Crystal; Space group; System; Theory; Result
K2TlBr3; Immm; (100) surface, 9.3 Å film; PBEsol; surface energy 0.20 J/m²
SrCuAs; P63/mmc; Pb substituting for Cu, 1 in 8; r²SCAN+rVV10; substitution energy 1.83 eV